Simulation summary

cobalt digermanide (Fm-3m) was studied in r2SCAN, where its formation energy equals -0.01 eV/atom. Within r2SCAN+D4, Ga1 Te3 (P-3m1) is found to have a formation energy of -0.11 eV/atom. Within PBEsol, Pd2 Sc1 (P6_222) is found to have a formation energy of -0.86 eV/atom. Within r2SCAN, Ga1 Ge2 Ru2 Sc3 (Cmcm) is found to have a formation energy of -0.71 eV/atom. Within revTPSS, B1 Ir14 Zn14 (P3) is found to have a formation energy of -0.12 eV/atom. Within vdW-DF-cx, Bi1 La1 O1 Se2 (P4/nmm) is found to have a formation energy of -1.78 eV/atom. base-centered orthorhombic (BCO) titanium nickelide was studied in r2SCAN, where its formation energy equals -0.40 eV/atom. In the lab, TiNi (phase not stated) shows a formation enthalpy of -67.8 kJ/mol. Bi2 Ge1 Ni1 O6 (R3) was studied in r2SCAN, where its formation energy equals -1.40 eV/atom. Cs2 F2 O11 Sr3 Ti4 (Fmm2) was studied in r2SCAN+rVV10, where its formation energy equals -3.39 eV/atom. Within r2SCAN, FeCo7Al17Ge3 (Amm2) is found to have a formation energy of -0.31 eV/atom. Within HSEsol, strontium yttrate (R3m) is found to have a formation energy of -3.45 eV/atom. Within r2SCAN, N4 Ta1 Ti4 (I4/m) is found to have a formation energy of -1.70 eV/atom. Within r2SCAN, Ge3 H1 Sr5 (I4/mcm) is found to have a formation energy of -0.68 eV/atom. As30 B28 Ni1 Si4 (Cm) was studied in r2SCAN, where its formation energy equals -0.07 eV/atom. Mg2Fe3Ni9P7 (P-6) was studied in r2SCAN, where its formation energy equals -0.54 eV/atom. Within r2SCAN, tau-Co23B6 is found to have a formation energy of -0.09 eV/atom. Within rev-vdW-DF2, FeSbS (P21/c) is found to have a formation energy of -0.43 eV/atom. Hf5 N3 Sc1 (C2/m) was studied in r2SCAN, where its formation energy equals -1.35 eV/atom. Within r2SCAN, Rh5 Ru4 (I4/mmm) is found to have a formation energy of 0.02 eV/atom. TaNi2Ru (Cmcm) was studied in PBEsol, where its formation energy equals -0.34 eV/atom. La3 O7 (C2/m) was studied in r2SCAN, where its formation energy equals -2.77 eV/atom. Within r2SCAN, Gd2 Hf1 Mg1 O6 (P2_1/c) is found to have a formation energy of -3.60 eV/atom. Within r2SCAN+rVV10, As2 Cs1 Pa1 (R-3m) is found to have a formation energy of -0.99 eV/atom. Within PBEsol, O5 Sn2 W1 (C2/m) is found to have a formation energy of -1.71 eV/atom. Ba3Pt2Bi7 (P2/m) was studied in r2SCAN+rVV10, where its formation energy equals -0.66 eV/atom. Within r2SCAN, Hf2GeSiO8 (I-4) is found to have a formation energy of -3.10 eV/atom. Within r2SCAN+rVV10, Pd6Ge2Bi (P-62m) is found to have a formation energy of -0.44 eV/atom. Hf1 N4 Sc3 (Cmmm) was studied in r2SCAN, where its formation energy equals -2.18 eV/atom. Within HSE06, rodolicoite (ferric orthophosphate) is found to have a formation energy of -2.15 eV/atom. Measurements on it find a formation enthalpy of -1267 kJ/mol (α, 298 K). Within r2SCANh, Mg16ReSb7N24 (Pm) (no spin) is found to have a formation energy of -0.53 eV/atom. Within r2SCAN+rVV10, Ta4HgSe2 (I4/mmm) is found to have a formation energy of -0.45 eV/atom. Be8 Hg1 Se12 Zn3 (Cm) was studied in r2SCANh, where its formation energy equals -0.85 eV/atom.